| Formula | Space group | System | Functional | Result |
|---|---|---|---|---|
| CoCrRhSe4 | Cm | up-up-down spin configuration | AM05 | magnetic moment per atom 0.12 μB/atom |
| In3B5N6As2 | Pmm2 | - | rev-vdW-DF2 | mass density 4.013 g cm⁻³; mean nearest-neighbor separation 1.699 Å; lattice constant a 2.809 Å; unit-cell edge length b 6.293 Å; c-axis length 14.81 Å; average first-shell bond length around the In site 2.057 Å |
| HgZn4S2Se3 | R3m | (10-10) biaxial strain, ε = -2.4% | HSE06 | computed minimum direct band gap 1.866 eV; strain energy E_s 9.625 meV per atom; avg. in-plane stress (+ = tension) -2.740 GPa |
| YSc5AlN7 | R3m | - | r²SCAN | computed bandgap 0.42 eV |